Calculated properties

Q: What does GLLB-SC give for O in P3221?
A: The calculated band gap E_g is 6.04 eV.

Task: estimate the PBEsol result for NiCoB₂ in Amm2 (-1.5% equibiaxial strain in (001)).
Answer: calculated band gap E_g 0.00 eV

Task: estimate the HSE06@PBE result for W₂Se₃Te in P3m1.
Answer: calculated band gap E_g 0.96 eV

Q: What does LDA give for Pt8In2Te in P4/mmm?
A: The calculated band gap E_g is 0.00 eV.

Q: What does PW91 give for a 2D form of Sn₂SSe (lattice fixed to that of Ge₂SSe)?
A: The calculated band gap E_g is 1.02 eV.

Task: estimate the HSE06@PBE result for M'-LuTaO4 in P2/c (+3% biaxial strain in the (001) plane, other dimensions held).
Answer: calculated band gap E_g 6.07 eV

Task: estimate the SCAN result for Ga₂AsBi in P4̄m2.
Answer: calculated band gap E_g 0.00 eV

Q: What does WC give for GaIn₂PAs₂ in P3m1?
A: The calculated band gap E_g is 0.00 eV.

Q: What does r2SCAN give for Sn₃Ge₃N₈ in C2?
A: The calculated band gap E_g is 0.98 eV.

Task: estimate the vdW-DF result for TiNbO4 in I-4m2.
Answer: calculated band gap E_g 0.00 eV

Q: What does r2SCAN give for CuInCl4 in P2/m?
A: The calculated band gap E_g is 0.76 eV.

Task: estimate the HSE06@PBE result for GaAlBAs3 in P3m1 (+0.8% biaxial strain in the (0001) plane).
Answer: calculated band gap E_g 0.76 eV